clean m-ZrO2(-111), Cl atom (bonded to 2 Zr of the surface) of reacted AlCl3 (split into AlCl2 (on O and Zr) and Cl (on Zr)), coverage 0.75 per nm²
functional: r²SCAN+rVV10
remark: other products may be lower
shortest bond length Cl-Zr (to the surface): 2.62 Å
longest bond length Cl-Zr (to the surface): 2.89 Å
height above the adsorbate-free surface's top heavy atom: 0.9 Å